DFT results

A two-dimensional (2D) nanosheet of TiZr2Se3Te3 in No. 8 (1L nanosheet) was studied in rVV10, where its ΔEf equals -0.88 eV atom⁻¹. In4SeS7 in No. 8 was studied in HSE06+D3(BJ), where its ΔEf equals -0.61 eV atom⁻¹. Ga3In in No. 139 was studied in HSE06 (remark: doubtful: it includes the strain energy of another functional's geometry), where its ΔEf equals 0.08 eV atom⁻¹. ZrSe2Br2 in No. 2 was studied in r2SCAN (remark: doubtful: it includes the strain energy of another functional's geometry), where its ΔEf equals -1.38 eV atom⁻¹. Al3Nb2 in No. 12 was studied in LDA (remark: doubtful: it includes the strain energy of another functional's geometry), where its ΔEf equals -0.28 eV atom⁻¹. Within PBEsol, Pt3Ir3Mo2 in No. 6 is found to have a ΔEf of -0.24 eV atom⁻¹. Within HSE06, ZnCd4SSe4 in No. 160 is found to have a ΔEf of -0.78 eV atom⁻¹. SrTa4O11 in P6322 was studied in r2SCAN+rVV10, where its ΔEf equals -3.26 eV atom⁻¹. Within r2SCAN, AlGa2NiRu2Hf3 in No. 38 is found to have a ΔEf of -0.69 eV atom⁻¹. Within MS0, CuNi2W in No. 123 (remark: doubtful: it includes the strain energy of another functional's geometry) is found to have a ΔEf of 0.05 eV atom⁻¹. Within MACE-MPA-0 (machine-learned potential), MgLaPtIn3 in Pmma is found to have a ΔEf of -0.60 eV atom⁻¹. Within HSE06, InRh2Mg in No. 225 (remark: doubtful: it includes the strain energy of another functional's geometry) is found to have a ΔEf of -0.76 eV atom⁻¹.